Calculated properties

- ZrSiTe/1L-antimonene contact: r²SCAN+rVV10 work of adhesion W$_{adh}$ for rigid separation 0.259 J m⁻², monolayer–substrate separation 3.58 angstrom, contact work function 4.89 eV, vacuum level (VL) shift due to the added sheet -0.0280 eV
- Pbam Ca2SnO4(010) on Cm ScAl3N4(010) [wurtzite (11-20)], fit 2: r²SCAN+rVV10 with HSE06 band edges VBO (Ca$_{2}$SnO$_{4}$ relative to ScAl$_{3}$N$_{4}$) -1.73 eV, CBO (Ca$_{2}$SnO$_{4}$ relative to ScAl$_{3}$N$_{4}$) -2.30 eV
- amorphous Hf2Tm2O7 on 4H-SiC: r²SCAN with hybrid band edges (remark: a learned potential made the glass; this method failed a lab check: barrier for electrons; 4f levels left out) CBO (Hf$_{2}$Tm$_{2}$O$_{7}$ relative to 4H-SiC) 0.545 eV
- La$_{2}$O$_{3}$(0001)–Pt(111) interface: r²SCAN+rVV10 (remark: this method failed a lab check: a work of adhesion's change between two substrates) interface separation energy 1.39 J m⁻², work of adhesion (lesser of the work of separation and twice the metal surface energy) 1.39 J m⁻², Young's contact angle 110 °
- RbSmO$_{2}$(10$\bar{1}$4) [R$\bar{3}$m]/CuGaSe$_{2}$(101) [I$\bar{4}$2d], lattice match 2: r²SCAN+rVV10 work of separation per unit area 0.572 J m⁻², shortest nearest-neighbour distance across the interface 1.79 angstrom, interface dipole potential step ΔV -1.86 eV
- Cr$_{3}$C$_{2}$(001) [Pnma]/Si(100) [Fd$\bar{3}$m]: r²SCAN+rVV10 (remark: this method failed a lab check: work of separation) work of separation per unit area 3.20 J m⁻²
- Li$_{3}$As(0001) [P6$_{3}$/mmc]/CdS(0001)A [P6$_{3}$mc] interface, lattice match 2: r²SCAN+rVV10 with HSE06 band edges VBO (Li$_{3}$As relative to CdS) 1.91 eV, CBO (Li$_{3}$As relative to CdS) 0.800 eV
- Cu(111) [Fm$\bar{3}$m] on top of NaMgAs(001) [P4/nmm]: r²SCAN+rVV10 with HSE06 band edges (remark: this method failed a lab check: a barrier's change between two metals on one substrate) Schottky barrier Φ$_{n}$ 0.647 eV, Schottky barrier Φ$_{p}$ 1.11 eV
- AlInN$_{2}$(010) [Pmc2$_{1}$] [wurtzite (10-10)]/Al$_{2}$O$_{3}$(01$\bar{1}$2) [R$\bar{3}$c] interface: r²SCAN+rVV10 with HSE06 band edges VBO (AlInN$_{2}$ relative to Al$_{2}$O$_{3}$) 2.04 eV, CBO (AlInN$_{2}$ relative to Al$_{2}$O$_{3}$) -3.64 eV
- InGaP (In fraction 0.625)/GaAs heterojunction on a (001) GaAs substrate: HSE06 + SOC CBO (GaAs relative to In$_{0.625}$Ga$_{0.375}$P) -0.0395 eV, VBO (In$_{0.625}$Ga$_{0.375}$P relative to GaAs) -0.401 eV, theoretical energy gap of In$_{0.625}$Ga$_{0.375}$P 1.75 eV, theoretical energy gap of GaAs 1.30 eV
- F-43m SiC(110) on P21/m ZrS3(001): r²SCAN+rVV10 work of separation per unit area 0.974 J m⁻², shortest nearest-neighbour distance across the interface 1.84 angstrom, interface dipole potential step ΔV -0.268 eV
- I4/mmm Ba2HfS4(001) on R-3m BaGeF6(10-10): r²SCAN+rVV10 with HSE06 band edges VBO (Ba$_{2}$HfS$_{4}$ relative to BaGeF$_{6}$) 5.43 eV, CBO (Ba$_{2}$HfS$_{4}$ relative to BaGeF$_{6}$) -1.50 eV
- TiN(100) [Fm$\bar{3}$m]/PrN(100) [Fm$\bar{3}$m]: r²SCAN+rVV10 (remark: this method failed a lab check: work of separation) work of separation per unit area 1.06 J m⁻²
- RuB$_{2}$(110) [Pmmn]/GaN(11$\bar{2}$0) [P6$_{3}$mc]: r²SCAN+rVV10 shortest nearest-neighbour distance across the interface 1.49 angstrom, interface dipole potential step ΔV 1.06 eV
- CaWO$_{4}$(001)–Ni(001) interface: r²SCAN+rVV10 equilibrium interfacial distance d$_{0}$ 1.64 angstrom
- PbO on SnS: r²SCAN+rVV10 with HSE06 band edges (remark: this method failed a lab check: barrier for holes) VBO (SnS relative to PbO) 0.433 eV
- tetragonal TiCuSiAs (#129), (001)-oriented surface: r2SCAN meta-GGA surface formation energy 1.33 J m⁻²
- MgAl$_{2}$O$_{4}$(110) [Fd$\bar{3}$m]/Cs$_{2}$PtC$_{2}$(10$\bar{1}$0) [P$\bar{3}$m1] interface: r²SCAN+rVV10 with HSE06 band edges VBO (MgAl$_{2}$O$_{4}$ relative to Cs$_{2}$PtC$_{2}$) -4.51 eV, CBO (MgAl$_{2}$O$_{4}$ relative to Cs$_{2}$PtC$_{2}$) 1.24 eV
- RbCl(100) [Fm$\bar{3}$m]/GaF$_{3}$(10$\bar{1}$4) [R$\bar{3}$c]: r²SCAN+rVV10 work of separation per unit area 0.544 J m⁻², shortest nearest-neighbour distance across the interface 2.33 angstrom, interface dipole potential step ΔV -3.82 eV
- P63/mmc Zr2InN(0001) on I41/a BaAu2O4(110): r²SCAN+rVV10 with HSE06 band edges (remark: this method failed a lab check: a barrier's change between two metals on one substrate) Schottky barrier Φ$_{n}$ 0.461 eV, Schottky barrier Φ$_{p}$ 2.54 eV
- P63/mmc Er(10-11) on Ibam Ba2ZnAs2(010): r²SCAN+rVV10 (remark: this method failed a lab check: work of separation) work of separation per unit area 1.10 J m⁻²
- RuAl(100) [Pm$\bar{3}$m]/ZnSiO$_{3}$(110) [C2/c], lattice match 2: r²SCAN+rVV10 (remark: this method failed a lab check: work of separation) work of separation per unit area 1.87 J m⁻²
- SiSe (Pnma): r²SCAN+rVV10 net magnetic moment μ 0.00 μ_B/atom
- Fm-3m NaI(110) on F-43m GaAs(110): r²SCAN+rVV10 work of separation per unit area 0.259 J m⁻², shortest nearest-neighbour distance across the interface 2.78 angstrom, interface dipole potential step ΔV -0.415 eV
- MnPt(110) [P4/mmm] on top of ThO$_{2}$(110) [Fm$\bar{3}$m]: r²SCAN+rVV10 with HSE06 band edges (remark: this method failed a lab check: a barrier's change between two metals on one substrate) Schottky barrier Φ$_{n}$ 2.36 eV, Schottky barrier Φ$_{p}$ 3.67 eV
- HfO$_{2}$(100) [P4$_{2}$/nmc]/Ca$_{2}$Ta$_{2}$O$_{7}$(110) [Fd$\bar{3}$m] interface, lattice match 3: r²SCAN+rVV10 with HSE06 band edges VBO (HfO$_{2}$ relative to Ca$_{2}$Ta$_{2}$O$_{7}$) -1.72 eV, CBO (HfO$_{2}$ relative to Ca$_{2}$Ta$_{2}$O$_{7}$) 0.870 eV
- bilayer with ZrSe$_{2}$ on top of PbI$_{2}$: HSE06 with r²SCAN's spin-orbit shift theoretical energy gap of PbI$_{2}$ 2.54 eV, theoretical energy gap of ZrSe$_{2}$ 1.08 eV
- GaAsSb (Sb fraction 0.5)/AlAsSb (Sb fraction 0.5) heterojunction on a (001) InP substrate: HSE06 + SOC CBO (AlAs$_{0.5}$Sb$_{0.5}$ relative to GaAs$_{0.5}$Sb$_{0.5}$) 0.379 eV, VBO (GaAs$_{0.5}$Sb$_{0.5}$ relative to AlAs$_{0.5}$Sb$_{0.5}$) 0.446 eV, theoretical energy gap of GaAs$_{0.5}$Sb$_{0.5}$ 0.741 eV, theoretical energy gap of AlAs$_{0.5}$Sb$_{0.5}$ 1.57 eV
- Fd-3m Si(110) on Pnma YAlO3(001): r²SCAN+rVV10 work of separation per unit area 2.08 J m⁻², shortest nearest-neighbour distance across the interface 1.77 angstrom, interface dipole potential step ΔV 2.30 eV
- Fm-3m TiN(100) on F-43m ErNiSb(110): r²SCAN+rVV10 shortest nearest-neighbour distance across the interface 1.87 angstrom, interface dipole potential step ΔV -0.971 eV
- zinc blende GaBi, (331)-oriented surface: r²SCAN+rVV10 surface formation energy 0.63 J m⁻²
- C2/c Cs2PaF7(20-1) on P4/mbm RbAlF4(111), fit 2: r²SCAN+rVV10 with HSE06 band edges VBO (Cs$_{2}$PaF$_{7}$ relative to RbAlF$_{4}$) 0.162 eV, CBO (Cs$_{2}$PaF$_{7}$ relative to RbAlF$_{4}$) -3.65 eV